YMgAu [P-62m] | r2SCAN | states at the Fermi level per eV per atom of its element (Y 4d): 1.19 | states at the Fermi level per eV per atom of its element (Au 5d): 0.060
SrAg4In4 [I4/m] | r2SCAN | volume: 24 Å³/atom
NaGaSeS [I2_12_12_1] | r2SCAN+rVV10 | mean electron effective mass: 0.27 m_e
Cs2NaLiTe2 [P-4m2] | r2SCAN+rVV10 | energy above hull: 16 meV/atom | cohesive energy: 2.79 eV/atom | density: 4.09 g/cm³ | formation energy with spin-orbit coupling: -1.235 eV/atom
Eu2SnO4 [Pbam] | r2SCAN | shear modulus: 53.3 GPa | Young's modulus: 139 GPa | Poisson ratio: 0.31 | density: 7.94 g/cm³ | hydrostatic bulk modulus: 120 GPa | universal anisotropy index: 0.32
K3BN2 [R-3c] | r2SCAN+SOC | valence spin splitting: 0.00 meV | valence spin splitting coefficient α: 0.00 eV Å | conduction spin splitting: 0.00 meV | conduction spin splitting coefficient α: 0.00 eV Å
C14H17NO2 [P21] | r2SCAN+rVV10 | electrons per atom (filled shells, C 2p): 2.8 | band centre from the valence band top (filled shells, C 2p): -4.51 eV | electrons per atom (filled shells, H 1s): 0.7 | band centre from the valence band top (filled shells, H 1s): -4.87 eV | electrons per atom (filled shells, O 2p): 4.5 | band centre from the valence band top (filled shells, O 2p): -2.99 eV
ZrTi2Co3 [P4/mmm] | r2SCAN | electrons per atom (filled shells, Zr 4d): 3.3 | band centre from the Fermi level (filled shells, Zr 4d): -2.37 eV | electrons per atom (filled shells, Ti 3d): 2.9 | band centre from the Fermi level (filled shells, Ti 3d): -2.30 eV | electrons per atom (filled shells, Co 3d): 7.8 | band centre from the Fermi level (filled shells, Co 3d): -2.54 eV